{"compound": "monoclinic Cu6SnMoS8", "space_group": "#6", "system": "(001) biaxial strain, ε∥ = +1%, ε⊥ = 0", "method": "PET-MAD-S 1.6 (machine-learned potential)", "E_strain [meV/atom]": 2.023, "average of the two in-plane principal stresses (tension taken as positive) [GPa]": 1.689}
{"compound": "CsCl-type LuAu", "method": "PBE+D3(BJ)", "density of states within about 0.2 eV of the Fermi energy [states/eV per atom]": 0.478, "avg. Fermi velocity vF [10⁵ m/s]": 7.263}
{"compound": "tetragonal KLaCrO4", "space_group": "#107", "method": "DFT-PBE", "lattice parameter along the a axis [Å]": 3.841, "lattice constant c [Å]": 12.60, "density [g/cm^3]": 5.253, "average nearest-neighbor distance ⟨dNN⟩ [Å]": 2.096}
{"compound": "B4P2AsSb", "space_group": "Cm", "method": "DFT-PBEsol", "average nearest-neighbor distance at the 4-coordinate B site [Å]": 2.065}
{"compound": "trigonal HgZnS2", "space_group": "#156", "method": "MACE-MPA-0+D3(BJ) (machine-learned potential)", "min. optical phonon freq. at Γ (imag. as negative) [cm⁻¹]": 15.30}
{"compound": "monoclinic BiSb3SeTe5", "space_group": "#8", "system": "biaxially strained by -1% in the (001) plane", "method": "rev-vdW-DF2", "remark": "doubtful: it relaxed to a cell whose proportions differ from the given one's by over 8%", "mean atomic volume [Å³/atom]": 32.0}
{"compound": "tetragonal TlCuTiN2", "space_group": "#115", "method": "BLYP", "mean atomic volume [Å³/atom]": 17.9}
{"compound": "orthorhombic Hg3ZnTe4", "space_group": "#65", "method": "WC", "theoretical band gap [eV]": 0.00}